Calculated properties

non-crystalline InGaZnO$_{4}$, O atom (bonded to 1 In, 1 Ga and 2 Zn; 3.70 Å from the defect) at interstitial H (charge -1; as a hydroxyl; nearest metals Ga at 2.3 Å, Ga at 2.4 Å, Zn at 2.4 Å, In at 2.6 Å and Zn at 2.7 Å) | HSE06 on r2SCAN geometries (remark: such values missed their lab check; a learned potential made the glass; it may ionize in a larger cell; metals trap two of the electrons, and in HSE06 such forms are almost never as stable as charge +1; includes a lasting rearrangement of the glass) | quadrupole coupling C_Q of ¹⁷O: 1.78 MHz